Relaxed structures from a DFT study of interstitial Ru in Zn4SeS3 (P-43m)

They can include metastable forms and reference structures, such as a clean host or a free molecule. Learned potentials proposed many of the starting structures, and made any amorphous part.

A periodic cell (RuS36Se12Zn48, atomic moments summing to 1.9 μB), relaxed in r2SCAN:
97
Lattice="5.4591 10.9182 5.4591 5.4591 5.4591 -10.9182 -5.4591 10.9182 -5.4591" pbc="T T T"
Zn 1.302 17.86 -14.891
S 2.729 10.916 -13.642
S 2.737 16.389 -13.612
Zn 4.053 12.296 -12.299
Zn 1.395 14.98 -12.335
Zn 4.064 17.798 -12.311
Zn 4.032 23.222 -12.297
Se 0.003 10.924 -10.919
S 2.732 13.656 -10.929
Se 0.011 16.383 -10.915
S 2.731 19.121 -10.905
Se 5.458 21.842 -10.909
Zn 4.042 9.529 -9.539
Zn 1.427 12.313 -9.538
Zn 6.862 12.318 -9.509
Zn -1.411 14.99 -9.544
Zn 4.061 14.986 -9.531
Zn 1.409 17.783 -9.509
Zn 4.056 20.451 -9.511
Zn 6.865 23.239 -9.507
S 2.72 5.459 -8.179
S 2.739 10.925 -8.192
S 8.183 10.918 -8.181
S 0.049 13.696 -8.233
S 5.455 13.654 -8.197
S 2.747 16.389 -8.19
S 8.179 16.374 -8.197
S 5.46 19.116 -8.193
S 2.729 21.845 -8.177
S 5.452 24.568 -8.192
S 5.414 8.233 -8.142
Zn 1.397 9.513 -6.884
Zn 4.063 12.329 -6.859
Zn -1.296 12.404 -6.942
Zn 6.847 14.98 -6.866
Zn 4.072 17.789 -6.857
Zn 1.391 20.441 -6.861
Zn 6.85 20.442 -6.863
Zn 4.061 23.243 -6.852
Zn 4.038 6.843 -6.838
Zn 6.865 9.54 -6.828
Zn 1.425 15.006 -6.85
Se -0.003 5.467 -5.457
S 2.726 8.199 -5.46
Ru -2.73 10.924 -5.461
Se 0.062 10.927 -5.455
S 8.168 13.647 -5.457
S -2.729 13.685 -5.461
S 2.741 13.661 -5.46
Se -0.003 16.383 -5.464
Se 5.466 16.387 -5.46
Se 10.854 16.383 -5.46
S 2.728 19.109 -5.471
S 8.176 19.113 -5.464
Se 5.452 10.932 -5.447
Zn 1.418 6.852 -4.066
Zn 4.054 9.528 -4.057
Zn -1.4 14.986 -4.054
Zn 4.068 14.989 -4.063
Zn 9.496 14.968 -4.055
Zn 1.416 17.763 -4.081
Zn 6.866 17.78 -4.053
Zn 4.049 20.441 -4.069
Zn -1.305 9.438 -3.98
Zn 1.417 12.338 -4.042
Zn 6.858 12.319 -4.043
S -0.047 19.064 -2.772
S 2.728 21.836 -2.758
S 2.732 5.457 -2.736
S 0.044 8.155 -2.682
S 5.457 8.195 -2.734
S 2.744 10.933 -2.717
S 0.003 13.663 -2.725
S 5.455 13.654 -2.727
S 2.734 16.378 -2.737
S 5.454 19.11 -2.744
Zn 1.296 20.35 -1.473
Zn 1.396 4.053 -1.413
Zn 4.062 6.857 -1.412
Zn 1.42 9.545 -1.382
Zn 4.069 12.331 -1.383
Zn 1.401 14.993 -1.399
Zn 6.844 14.983 -1.399
Zn 4.061 17.779 -1.414
Se 0.011 5.457 0.003
S 2.727 8.177 -0.007
Se 0.006 10.935 0.004
Se 5.462 10.924 0.005
S 2.727 13.661 0.001
S 8.181 13.656 -0.009
S 2.732 19.073 0
Zn 4.037 9.525 1.376
Zn 1.406 12.329 1.403
Zn 6.866 12.326 1.405
Zn 4.055 14.984 1.397
S 5.453 13.65 2.721
Zn 4.039 12.33 4.038

A periodic cell (RuS36Se12Zn48, charge -2), relaxed in r2SCAN:
97
Lattice="5.4591 10.9182 5.4591 5.4591 5.4591 -10.9182 -5.4591 10.9182 -5.4591" pbc="T T T"
Ru 3.785 19.617 -12.588
Zn 1.337 14.862 -12.315
Se 0.012 10.92 -10.906
S 2.718 13.609 -10.893
Se -0.007 16.352 -10.942
S 2.562 19.299 -10.633
Zn 4.056 9.505 -9.536
Zn 1.407 12.3 -9.481
Zn 4.012 14.941 -9.473
Zn -1.385 14.992 -9.491
Zn 1.385 17.725 -9.52
Zn 4.062 20.465 -9.431
S 2.742 5.456 -8.181
S 0.043 8.213 -8.201
S 5.388 8.204 -8.202
S 2.752 10.922 -8.176
S 0.021 13.653 -8.18
S 2.719 16.364 -8.159
S -0.012 19.083 -8.177
S 5.493 19.111 -8.161
S 5.402 24.51 -8.205
S 5.431 13.682 -8.147
S 2.722 21.887 -8.115
Zn 6.871 9.585 -6.989
Zn 4.068 6.885 -6.873
Zn -1.417 12.332 -6.862
Zn 4.077 17.769 -6.861
Zn 1.384 20.423 -6.875
Zn 1.425 9.536 -6.849
Zn 4.089 12.309 -6.832
Zn 1.39 14.98 -6.803
Zn 6.891 14.976 -6.843
Zn 6.889 20.44 -6.844
Zn 4.041 23.255 -6.806
Se -0.018 10.897 -5.466
Se 5.494 10.937 -5.462
S 2.75 13.63 -5.47
S -2.735 13.658 -5.535
Se 5.476 16.379 -5.454
S 2.741 19.109 -5.474
S 8.203 19.091 -5.479
S 2.726 2.755 -5.42
Se 0.017 5.464 -5.449
S 2.74 8.198 -5.442
S 8.204 13.678 -5.419
Se -0.001 16.391 -5.427
Se -5.318 11.02 -5.325
Zn 1.443 6.841 -4.055
Zn -1.392 9.403 -4.128
Zn 4.116 9.523 -4.074
Zn 1.401 12.278 -4.074
Zn 4.062 14.962 -4.075
Zn 9.589 15.048 -4.115
Zn 6.891 17.776 -4.056
Zn 4.058 20.433 -4.067
Zn 6.878 12.324 -4.046
Zn -1.523 15.038 -4.048
Zn 1.413 17.782 -4.047
Zn -3.202 12.956 -3.206
S 0.289 13.841 -2.881
S -2.769 10.61 -2.774
S 2.746 5.463 -2.71
S 0.029 8.149 -2.746
S 2.765 10.914 -2.744
S 5.465 13.657 -2.715
S 2.811 16.43 -2.748
S 0.044 19.142 -2.721
S 2.742 21.827 -2.737
Zn 1.449 9.485 -1.457
Zn 1.389 4.044 -1.405
Zn 4.088 6.848 -1.371
Zn -1.404 6.858 -1.409
Zn -1.375 11.859 -1.377
Zn 4.073 12.317 -1.385
Zn 1.506 15.018 -1.396
Zn 6.875 14.99 -1.398
Zn -1.4 17.843 -1.404
Zn 4.117 17.796 -1.426
Zn 1.35 20.51 -1.341
S 2.718 19.051 -0.065
Se -0.005 5.476 -0.01
S 2.769 8.224 -0.034
Se 5.474 10.92 0.012
S 2.765 13.651 0.033
Se -0.024 16.359 -0.028
Se 0.105 10.757 0.099
Zn 1.338 6.997 1.337
Zn 4.076 9.518 1.42
Zn 1.417 12.322 1.414
Zn 6.867 12.321 1.425
Zn 4.084 14.978 1.426
Zn 1.373 17.768 1.366
S 2.678 5.742 2.672
S 5.445 13.631 2.742
S 2.725 16.389 2.716
S 2.757 10.92 2.751
Zn 4.146 12.218 4.144

A periodic cell (RuS36Se12Zn48, charge -1, atomic moments summing to 0.9 μB), relaxed in r2SCAN:
97
Lattice="5.4591 10.9182 5.4591 5.4591 5.4591 -10.9182 -5.4591 10.9182 -5.4591" pbc="T T T"
Ru 3.764 19.682 -12.604
Zn 1.344 14.87 -12.318
Se 0.016 10.912 -10.912
S 2.728 13.609 -10.904
Se -0.009 16.353 -10.946
S 2.575 19.265 -10.685
Zn 4.053 9.506 -9.544
Zn 1.408 12.3 -9.496
Zn 4.037 14.925 -9.487
Zn -1.388 14.986 -9.501
Zn 1.343 17.725 -9.496
Zn 4.069 20.463 -9.432
S 0.038 8.203 -8.198
S 5.388 8.177 -8.213
S 2.749 10.918 -8.183
S 0.017 13.646 -8.187
S 5.459 13.658 -8.157
S 2.731 16.367 -8.189
S 5.488 19.107 -8.168
S 5.423 24.511 -8.209
S 2.727 21.876 -8.128
Zn 4.044 6.854 -6.884
Zn 1.425 9.528 -6.854
Zn 6.743 9.563 -6.946
Zn -1.414 12.311 -6.881
Zn 4.071 12.318 -6.854
Zn 4.075 17.763 -6.865
Zn 1.4 20.434 -6.851
Zn 1.4 14.978 -6.843
Zn 6.892 14.981 -6.845
Zn 6.891 20.427 -6.841
Zn 4.055 23.249 -6.815
Se 0.016 5.458 -5.454
S 2.74 8.188 -5.451
Se -0.018 10.895 -5.472
S -2.745 13.633 -5.533
S 2.752 13.653 -5.476
Se 0.022 16.418 -5.473
Se 5.478 16.379 -5.46
S 2.749 19.105 -5.471
S 8.207 19.083 -5.475
S 2.731 2.743 -5.431
Se 5.463 10.958 -5.443
S 8.205 13.671 -5.43
Se -5.313 11.019 -5.324
Zn -1.473 15.02 -4.186
Zn 1.431 6.842 -4.058
Zn -1.394 9.411 -4.125
Zn 4.083 9.524 -4.068
Zn 1.422 12.279 -4.121
Zn 4.082 14.972 -4.068
Zn 9.601 15.036 -4.123
Zn 6.887 17.775 -4.057
Zn 4.068 20.43 -4.065
Zn 6.884 12.331 -4.042
Zn 1.417 17.791 -4.046
Zn -3.242 12.954 -3.242
S 0.232 13.822 -2.895
S -2.754 10.657 -2.761
S 2.74 5.455 -2.719
S 0.022 8.152 -2.743
S 5.449 8.194 -2.719
S 2.74 10.918 -2.739
S 5.466 13.651 -2.715
S 2.797 16.419 -2.748
S 8.195 16.357 -2.74
S 0.034 19.134 -2.723
S 2.734 21.816 -2.739
Zn 1.382 4.043 -1.412
Zn -1.396 6.843 -1.41
Zn 4.069 6.861 -1.403
Zn 1.439 9.474 -1.442
Zn -1.371 11.889 -1.375
Zn 4.068 12.313 -1.393
Zn 1.496 15.012 -1.401
Zn 6.878 14.984 -1.396
Zn -1.391 17.841 -1.399
Zn 4.11 17.792 -1.417
Zn 1.347 20.503 -1.334
S 2.716 19.053 -0.05
Se 0.007 5.466 -0.001
S 2.766 8.204 -0.016
Se 5.467 10.922 0.009
S 2.755 13.648 0.018
Se -0.011 16.36 -0.018
Se 0.1 10.786 0.089
Zn 1.378 6.937 1.364
Zn 4.076 9.524 1.421
Zn 1.424 12.327 1.416
Zn 6.869 12.318 1.419
Zn 4.088 14.967 1.416
Zn 1.401 17.755 1.388
S 2.724 5.611 2.706
S 2.756 10.922 2.749
S 5.449 13.623 2.74
S 2.738 16.367 2.724
Zn 4.149 12.216 4.144

A periodic cell (RuS36Se12Zn48, charge +1, atomic moments summing to 0.9 μB), relaxed in r2SCAN:
97
Lattice="5.4591 10.9182 5.4591 5.4591 5.4591 -10.9182 -5.4591 10.9182 -5.4591" pbc="T T T"
Zn 1.295 18.011 -14.938
Zn 1.41 14.994 -12.388
Zn 4.028 12.294 -12.294
Zn 4.015 23.216 -12.29
Se 0.032 16.401 -10.958
Se -0.01 10.907 -10.885
Se 5.446 10.935 -10.898
S 2.735 13.693 -10.946
S 2.727 19.09 -10.947
Se 5.437 21.816 -10.92
Zn 1.429 12.335 -9.561
Zn -1.397 15.011 -9.587
Zn 3.999 9.558 -9.533
Zn 6.848 12.346 -9.514
Zn 4.064 15.007 -9.518
Zn 1.405 17.79 -9.514
Zn 6.857 17.778 -9.516
Zn 4.042 20.414 -9.529
Zn 6.835 23.16 -9.483
S 0.065 13.737 -8.261
S 2.736 5.447 -8.185
S 8.159 10.937 -8.183
S 2.707 10.952 -8.178
S 5.459 13.678 -8.187
S 2.75 16.417 -8.186
S 5.454 19.105 -8.192
S 2.738 21.831 -8.192
S 8.18 21.8 -8.155
S 5.467 24.535 -8.179
S 5.384 8.278 -8.135
S -2.72 10.925 -8.045
Zn 1.384 9.515 -6.879
Zn 4.067 12.343 -6.861
Zn -1.292 12.551 -6.907
Zn 1.442 15.021 -6.861
Zn 6.865 14.997 -6.852
Zn 4.026 6.858 -6.843
Zn 6.859 9.554 -6.818
Zn 4.068 17.805 -6.835
Zn 6.833 20.407 -6.835
Zn 1.41 20.455 -6.85
Zn 4.06 23.21 -6.845
S 2.723 8.225 -5.456
Ru -2.728 10.927 -5.459
Se -0.05 10.929 -5.466
S 2.707 13.638 -5.463
S -2.731 13.779 -5.468
Se 0.005 16.396 -5.487
Se 5.451 16.374 -5.454
S 8.196 19.082 -5.456
Se -5.406 10.917 -5.448
Se 5.46 10.958 -5.445
S 8.2 13.675 -5.445
S 2.738 19.138 -5.432
S 2.731 24.536 -5.442
Zn 1.428 6.843 -4.09
Zn 4.068 9.548 -4.053
Zn 4.058 14.953 -4.074
Zn 1.423 17.752 -4.091
Zn 6.861 17.755 -4.06
Zn -1.299 9.308 -4.02
Zn 1.379 12.339 -4.035
Zn 6.876 12.331 -4.042
Zn 9.547 14.96 -4.022
Zn -1.382 15.05 -4.038
Zn 4.059 20.44 -3.993
S -2.731 10.934 -2.877
S 2.764 5.482 -2.757
S -0.064 19.032 -2.786
S 0.007 2.761 -2.725
S 0.06 8.12 -2.672
S 5.47 8.214 -2.732
S 2.728 10.94 -2.729
S 5.458 13.644 -2.725
S -0.009 13.678 -2.74
S 2.728 16.353 -2.748
S 5.465 19.084 -2.717
Zn -1.404 12.326 -1.458
Zn 1.381 4.145 -1.437
Zn 4.069 6.893 -1.412
Zn 1.413 9.554 -1.385
Zn 4.078 12.321 -1.379
Zn 6.867 14.946 -1.397
Zn 1.399 14.98 -1.396
Zn 4.082 17.712 -1.423
Zn 1.302 20.223 -1.446
S 2.725 8.2 -0.005
Se -0.018 10.941 -0.02
Se 5.482 10.928 0.028
S 2.725 13.647 0
Se 5.479 16.352 0.001
S 2.726 18.986 0.005
Zn 4.038 9.535 1.383
Zn 4.043 14.976 1.389
Zn 6.865 12.317 1.459
S 2.742 10.934 2.739
Zn 4.092 12.338 4.045

A periodic cell (RuS18Se6Zn24, atomic moments summing to 1.8 μB), relaxed in r2SCAN with forces of up to 0.26 eV/Å left:
49
Lattice="-5.4591 -5.4591 5.4591 -5.4591 5.4591 5.4591 -5.4591 0 -10.9182" pbc="T T T"
Zn -6.861 -1.348 -9.511
S -8.158 0.056 -8.17
Zn -6.839 1.46 -6.864
Zn -9.469 -1.356 -6.84
Se -5.455 0.037 -5.48
S -8.174 2.781 -5.477
S -8.164 -2.685 -5.435
Se -10.897 0.099 -5.422
Zn -9.523 -4.023 -4.098
Zn -6.85 -1.34 -4.066
Zn -12.287 -1.381 -4.021
Zn -9.491 1.51 -4.027
S -5.477 -2.691 -2.752
S -2.772 -0.052 -2.788
S -8.191 0.049 -2.751
S -10.887 -2.702 -2.741
S -13.588 0.024 -2.711
S -10.921 2.795 -2.718
Zn -6.846 -4.055 -1.452
Zn -9.515 -1.355 -1.436
Zn -4.086 -1.401 -1.402
Zn -14.96 -1.343 -1.411
Zn -6.842 1.431 -1.435
Zn -12.315 1.467 -1.395
Zn -9.505 4.115 -1.414
S -8.209 -2.735 -0.087
Se -10.914 0.028 -0.029
Se -5.475 0.027 -0.027
S -8.169 2.764 -0.049
Zn -6.93 -1.403 1.269
Zn -9.56 1.491 1.323
Zn -9.495 -4.032 1.369
Zn -12.302 -1.365 1.38
Zn -4.113 1.359 1.449
Zn -6.832 4.075 1.351
S -5.126 -2.779 2.578
S -10.906 -2.718 2.682
S -13.65 0.025 2.683
S -8.222 0.181 2.725
S -5.431 2.798 2.712
Ru -6.78 -1.734 3.725
Zn -6.943 -4.172 4.004
Zn -9.485 -1.425 3.977
Zn -6.83 1.525 4.028
Se -5.47 -5.431 5.44
Se -10.909 -0.01 5.382
S -8.149 2.79 5.432
S -8.251 -2.678 5.593
Zn -9.367 1.271 6.695

A periodic cell (RuS18Se6Zn24, atomic moments summing to 1.8 μB), relaxed in r2SCAN with forces of up to 0.19 eV/Å left:
49
Lattice="-5.4591 -5.4591 5.4591 -5.4591 5.4591 5.4591 -5.4591 0 -10.9182" pbc="T T T"
Zn -6.877 1.368 -6.859
S -8.204 -2.72 -5.702
S -8.19 2.713 -5.494
Se -10.899 -5.441 -5.449
Se -10.923 0 -5.446
Se -5.489 -0.016 -5.432
Zn -9.516 1.427 -4.086
Zn -12.297 4.066 -4.071
Zn -9.611 -3.994 -3.996
Zn -6.938 -1.327 -3.979
Zn -4.052 1.352 -4.043
S -10.909 2.72 -2.763
S -10.988 -2.711 -2.714
S -2.681 0.003 -2.727
S -8.212 0.066 -2.702
Zn -9.461 -1.467 -1.459
Zn -12.29 1.351 -1.492
Zn -14.978 -1.387 -1.396
Zn -6.826 1.425 -1.4
Zn -6.903 -3.993 -1.334
Zn -3.983 -1.332 -1.332
Zn -9.59 3.984 -1.319
S -8.208 -2.729 0.049
Se -10.858 -0.054 -0.046
Se -5.466 0.003 0.007
S -8.149 2.715 0.004
Zn -12.291 -1.474 1.375
Zn -6.841 -1.416 1.407
Zn -9.422 1.354 1.392
Zn -4.065 1.413 1.395
Zn -6.833 4.065 1.389
Ru -12.581 1.64 1.605
S -10.877 -2.754 2.723
S -5.452 -2.745 2.704
S -8.138 -0.031 2.745
S -2.724 0.01 2.688
S -5.452 2.736 2.733
S -13.66 -0.211 2.762
S -10.7 2.732 2.754
Zn -9.52 -1.388 4.048
Zn -4.122 -1.325 3.984
Zn -6.835 -4.05 4.064
Zn -6.845 1.407 4.061
S -8.204 -2.741 5.434
Se -10.921 0.012 5.438
S -8.159 2.722 5.474
Zn -6.897 -1.414 6.821
Zn -9.511 1.388 6.842
S -8.199 -0.033 8.151

A periodic cell (RuS18Se6Zn24, atomic moments summing to 1.8 μB), relaxed in r2SCAN with forces of up to 0.18 eV/Å left:
49
Lattice="-5.4591 -5.4591 5.4591 -5.4591 5.4591 5.4591 -5.4591 0 -10.9182" pbc="T T T"
Zn -9.515 -1.362 -6.856
Zn -6.862 1.394 -6.947
S -8.218 2.747 -5.584
Se -10.902 -5.438 -5.465
S -8.18 -2.729 -5.512
Se -5.458 -0.028 -5.542
Zn -9.509 -4.01 -4.088
Zn -6.864 -1.43 -4.08
Zn -9.504 1.431 -4.082
Zn -12.257 -1.354 -4.041
Ru -6.661 1.634 -3.635
S -8.29 -0.116 -2.799
S -10.896 2.742 -2.763
S -10.897 -2.716 -2.733
S -5.466 -2.702 -2.714
S -2.719 0.019 -2.701
Zn -9.461 4.032 -1.465
Zn -6.858 -4.027 -1.395
Zn -4.075 -1.353 -1.395
Zn -12.298 1.422 -1.436
Zn -9.545 -1.425 -1.323
Zn -6.895 1.467 -1.215
S -8.169 -2.719 0.021
Se -10.925 0.043 -0.003
Se -5.468 0.011 0.036
S -8.244 2.777 0.078
Zn -9.495 -4.03 1.434
Zn -6.867 -1.38 1.436
Zn -12.362 -1.316 1.399
Zn -4.055 1.419 1.403
Zn -6.865 4.104 1.419
Zn -9.547 1.4 1.452
S -2.735 -0.01 2.688
S -13.661 0.063 2.727
S -5.452 2.769 2.696
S -5.462 -2.696 2.752
S -10.641 -2.451 2.827
S -8.131 0.081 2.756
Zn -6.849 -4.037 4.07
Zn -6.822 1.483 4.067
Zn -9.331 -1.215 4.256
Se -5.459 0.041 5.431
S -8.125 -2.715 5.524
Se -10.927 0.069 5.508
S -8.188 2.775 5.452
Zn -6.838 4.077 6.838
Zn -9.514 1.473 6.87
S -8.17 0.042 8.153
Zn -9.543 -1.326 9.443

A periodic cell (RuS18Se6Zn24, charge -2), relaxed in r2SCAN with forces of up to 0.11 eV/Å left:
49
Lattice="-5.4591 -5.4591 5.4591 -5.4591 5.4591 5.4591 -5.4591 0 -10.9182" pbc="T T T"
Zn -6.94 1.477 -6.982
Se -5.521 0.219 -5.555
S -8.238 -2.737 -5.537
S -8.291 2.685 -5.517
Zn -9.509 -4.082 -4.169
Zn -6.897 -1.344 -4.197
Zn -9.602 1.375 -4.093
S -10.937 -2.771 -2.87
S -8.259 -0.02 -2.803
S -2.716 -0.025 -2.763
S -10.963 2.731 -2.83
S -13.584 -0.034 -2.722
S -5.454 2.656 -2.75
S -5.688 -2.56 -2.545
Zn -9.503 -1.528 -1.501
Zn -6.898 1.294 -1.473
Zn -9.62 4.117 -1.478
Zn -4.058 -1.446 -1.433
Zn -11.404 2.077 -0.54
S -7.945 2.908 -0.273
S -8.163 -2.808 -0.052
Se -10.913 -0.281 -0.038
Se -5.457 -0.01 -0.017
Ru -9.894 3.292 0.974
Zn -6.792 -1.518 1.306
Zn -6.829 4.035 1.344
Zn -9.499 -4.063 1.373
Zn -12.373 -1.531 1.372
Zn -4.105 1.38 1.384
Zn -9.412 1.043 1.456
S -13.677 -0.028 2.62
S -5.416 -2.816 2.655
S -2.75 -0.028 2.662
S -5.485 2.699 2.709
S -8.086 -0.248 2.775
Zn -6.84 -4.083 4.014
Zn -4.067 -1.45 3.982
Zn -12.332 1.278 3.98
Zn -6.877 1.342 4.004
Zn -9.548 -1.515 4.077
S -8.185 -2.812 5.448
Se -5.471 -0.056 5.386
Se -10.857 -0.001 5.419
S -8.185 2.679 5.4
Se -5.471 5.418 5.393
Zn -6.917 -1.383 6.824
Zn -6.879 4.025 6.787
Zn -9.404 1.287 6.859
Zn -9.5 -1.379 9.414

A periodic cell (RuS18Se6Zn24, charge -2), relaxed in r2SCAN:
49
Lattice="-5.4591 -5.4591 5.4591 -5.4591 5.4591 5.4591 -5.4591 0 -10.9182" pbc="T T T"
Zn -6.843 -1.374 -9.528
Zn -6.819 1.527 -6.909
S -8.429 -2.925 -5.799
Se -5.458 0.215 -5.465
S -8.194 2.794 -5.503
Zn -9.355 -4.08 -4.06
Zn -9.55 1.546 -4.089
Zn -6.948 -1.142 -3.961
S -10.858 -2.724 -2.853
S -2.679 0.1 -2.768
S -10.964 2.758 -2.75
S -8.249 0.219 -2.682
Zn -9.381 -1.484 -1.551
Zn -12.249 1.29 -1.45
Zn -3.984 -1.289 -1.441
Zn -6.85 1.555 -1.386
Zn -10.524 3.284 -0.407
S -8.084 -2.716 -0.064
Se -10.843 -0.251 -0.1
Se -5.44 0.067 -0.051
S -8.175 2.761 0.044
Ru -12.039 2.023 1.107
Zn -6.806 -1.382 1.34
Zn -9.502 1.299 1.312
Zn -9.473 -3.939 1.361
Zn -12.358 -1.311 1.433
Zn -4.054 1.463 1.355
Zn -6.86 4.088 1.384
S -10.883 -2.663 2.724
S -5.42 -2.685 2.666
S -8.127 -0.04 2.7
S -2.691 0.11 2.672
S -5.46 2.751 2.71
S -13.693 -0.054 2.785
S -10.608 2.545 2.962
Zn -12.314 1.373 3.925
Zn -6.775 -4.015 4.035
Zn -4.016 -1.279 3.976
Zn -6.883 1.433 4.026
Zn -9.499 -1.349 4.052
S -8.155 -2.707 5.408
Se -5.432 0.065 5.418
Se -10.904 -0.005 5.468
S -8.167 2.772 5.454
Zn -6.805 -1.392 6.786
Zn -9.483 1.402 6.831
S -8.168 -0.064 8.104
Zn -9.529 -1.359 9.487
Se -10.917 0.003 10.904

A periodic cell (RuS18Se6Zn24, charge -1, atomic moments summing to 0.9 μB), relaxed in r2SCAN with forces of up to 0.15 eV/Å left:
49
Lattice="-5.4591 -5.4591 5.4591 -5.4591 5.4591 5.4591 -5.4591 0 -10.9182" pbc="T T T"
Zn -6.965 -1.157 -9.335
S -8.277 0.184 -8.071
Zn -9.475 -1.45 -6.882
Zn -6.818 1.488 -6.808
Zn -9.68 3.898 -6.658
S -8.158 -2.742 -5.47
Se -10.947 -5.405 -5.38
Se -10.901 -0.088 -5.444
Se -5.431 0.031 -5.447
S -8.147 2.714 -5.366
Zn -6.824 -1.426 -4.09
Ru -12.198 1.972 -4.121
Zn -9.484 -4.023 -4.047
Zn -12.361 -1.4 -3.992
Zn -9.444 1.361 -4.028
S -2.696 0.067 -2.751
S -10.882 -2.715 -2.71
S -8.118 -0.06 -2.719
S -13.794 -0.288 -2.561
S -10.616 2.65 -2.532
Zn -12.453 1.409 -1.594
Zn -4.07 -1.317 -1.494
Zn -6.756 -4.036 -1.366
Zn -9.513 -1.366 -1.374
Zn -6.852 1.407 -1.404
Zn -9.388 4.156 -1.328
S -8.158 -2.72 -0.021
Se -10.956 0.03 -0.042
Se -5.432 0.015 -0.005
S -8.13 2.736 0.035
Zn -9.497 -4.006 1.398
Zn -12.281 -1.353 1.418
Zn -6.822 -1.419 1.378
Zn -9.508 1.37 1.356
Zn -4.086 1.485 1.386
Zn -6.825 4.101 1.401
S -10.907 -2.714 2.743
S -5.429 -2.734 2.715
S -8.19 -0.063 2.674
S -10.882 2.732 2.683
S -5.518 2.705 2.736
S -13.577 0.068 2.753
Zn -6.863 1.335 4.013
Zn -6.813 -4.025 4.072
Zn -9.527 -1.37 4.08
S -8.335 2.632 5.205
S -8.182 -2.72 5.445
Se -10.847 0.038 5.526
Zn -9.293 1.416 7.031

A periodic cell (RuS18Se6Zn24, charge -1, atomic moments summing to 0.9 μB), relaxed in r2SCAN with forces of up to 0.17 eV/Å left:
49
Lattice="-5.4591 -5.4591 5.4591 -5.4591 5.4591 5.4591 -5.4591 0 -10.9182" pbc="T T T"
Zn -6.997 1.345 -6.991
Se -5.52 0.034 -5.495
S -8.164 -2.692 -5.445
S -8.236 2.708 -5.284
Zn -9.434 -4.145 -4.148
Zn -6.871 -1.35 -4.043
Zn -9.598 1.361 -3.992
S -10.619 -2.799 -2.751
S -2.75 -0.008 -2.776
S -5.466 -2.674 -2.698
S -8.18 0.039 -2.696
S -10.926 2.762 -2.694
Ru -12.366 -1.686 -1.7
Zn -6.876 -4.018 -1.396
Zn -9.504 -1.367 -1.368
Zn -4.065 -1.353 -1.387
Zn -12.301 1.433 -1.362
Zn -6.861 1.435 -1.406
Zn -9.531 4.111 -1.392
S -8.169 -2.709 0.044
Se -5.481 0.024 0.003
S -8.181 2.773 -0.007
Se -10.853 0.088 0.096
Zn -9.55 -4.053 1.354
Zn -12.305 -1.395 1.398
Zn -6.868 -1.369 1.42
Zn -4.044 1.406 1.404
Zn -6.845 4.075 1.382
Zn -9.472 1.49 1.467
S -10.904 -2.727 2.723
S -5.5 -2.72 2.731
S -2.801 -0.108 2.678
S -5.488 2.707 2.699
S -13.606 -0.002 2.752
S -8.184 0.022 2.751
Zn -6.845 -4.119 4.025
Zn -9.527 -1.395 4.029
Zn -4.003 3.968 3.964
Zn -4.099 -1.437 4.093
Zn -6.844 1.392 4.075
S -8.229 -2.796 5.357
Se -10.913 0.011 5.438
S -8.188 2.748 5.424
Se -5.431 5.398 5.404
Se -5.508 -0.037 5.489
Zn -6.976 -1.512 6.802
Zn -9.557 1.465 6.818
Zn -6.837 4.042 6.838
S -8.236 0.203 8.206

A periodic cell (RuS18Se6Zn24, charge +3, net moment 1 μB), relaxed in HSE06:
49
Lattice="-5.4591 -5.4591 5.4591 -5.4591 5.4591 5.4591 -5.4591 0 -10.9182" pbc="T T T"
S -8.163 0.005 -8.154
Zn -6.872 1.407 -6.818
Se -5.452 0.013 -5.462
S -8.176 -2.862 -5.449
Se -10.898 0.012 -5.434
S -8.178 2.911 -5.448
Zn -9.48 1.404 -4.074
Zn -6.809 -1.402 -4.023
Zn -12.33 -1.34 -4.02
Zn -9.681 -3.831 -3.879
S -10.803 2.848 -2.835
S -5.422 -2.687 -2.71
S -8.185 0.006 -2.741
S -2.655 -0.01 -2.674
S -11.005 -2.611 -2.601
S -5.334 2.615 -2.609
S -13.682 0.04 -2.519
Zn -12.124 1.628 -1.556
Zn -6.783 -3.988 -1.387
Zn -9.473 -1.373 -1.369
Zn -4.012 -1.387 -1.364
Zn -9.481 4.119 -1.415
Zn -6.854 1.349 -1.345
S -8.201 -2.743 -0.007
Se -16.249 0.043 0.003
Ru -13.636 0.021 0.008
Se -11.017 0.044 0.019
Se -5.445 -0.039 0.012
S -8.209 2.744 -0.049
Zn -9.443 -4.122 1.419
Zn -6.879 -1.387 1.388
Zn -1.416 -1.372 1.394
Zn -4.035 1.349 1.37
Zn -9.498 1.49 1.441
Zn -6.892 4.075 1.363
Zn -12.082 -1.594 1.575
S -13.589 0.041 2.541
S -5.56 2.615 2.63
S -5.468 -2.685 2.732
S -8.236 -0.011 2.698
Zn -4.268 3.862 3.903
Zn -6.847 -3.97 4.043
Zn -4.081 -1.403 4.047
Zn -9.461 -1.385 4.118
Zn -6.907 1.337 4.064
S -8.142 -2.715 5.529
Se -10.905 0.004 5.47
S -8.147 2.717 5.49
Zn -9.57 1.474 6.865
